Calculated properties

- hexagonal Bi₂Si₃O₉ [P6₃/m], S_O defect (next to 2 Si), 1 in every 18 substituted: r2SCAN meta-GGA lattice parameter a 6.914 Å, c-axis lattice parameter 9.669 Å, mean dopant-site bond length (CN = 2) 2.110 Å, change in cell volume per atom 5.865 %